Ba2NiC2 (P-3m1) was studied in r²SCAN, where its magnetization M equals 0.24 μB/atom.
Ag1 Ce1 K1 Te3 (P2<sub>1</sub>/m) was studied in r2SCAN+rVV10, where its magnetization M equals 0.00 μB/atom.
Within r²SCAN, Fe1 Hf2 Ni9 (P4/mmm) is found to have a magnetization M of 0.45 μB/atom.
Within r2SCAN+rVV10, Br6 Ca1 Cs1 Pu1 (P-31c) is found to have a magnetization M of 0.56 μB/atom.
Mn1 S8 Zr4 (R-3m) was studied in r²SCAN, where its magnetization M equals 0.00 μB/atom.
manganese metavanadate (P-31m) was studied in r2SCAN+U, where its magnetization M equals 0.00 μB/atom.
Within r2SCAN+rVV10, Br6 Np1 Tl2 (P-31m) is found to have a magnetization M of 0.33 μB/atom.
LaCoNiAs2 (P4/nmm) was studied in r²SCAN, where its magnetization M equals 0.20 μB/atom.